Calculations on Ga₂NP (No. 156) (uniaxial [0001] strain of +2.4%, laterally clamped) with PET-MAD-S 1.6 (machine-learned potential) (remark: without LO-TO splitting) yield a top zone-centre optical mode of 550 1/cm.
Calculations on ScGe₂BiSe₅ (No. 156) ((0001) in-plane biaxial strain of +2%, no out-of-plane cell relaxation) with rev-vdW-DF2 (remark: doubtful) yield an electronic DOS in a window of about ±0.2 eV centered on the Fermi energy of 0.186 states/eV per atom.
Calculations on TiS₂ (No. 164) (biaxially strained by +3% in the (0001) plane) with GFN1-xTB (tight binding) (remark: doubtful: it relaxed to a cell whose proportions differ from the given one's by over 8%; without LO-TO splitting) yield a top zone-centre optical mode of 301 1/cm.
Calculations on SiGe (Cm) with GFN1-xTB (tight binding) yield a lowest q = 0 optical phonon frequency ν_opt (minus sign if imaginary) of 76.49 1/cm.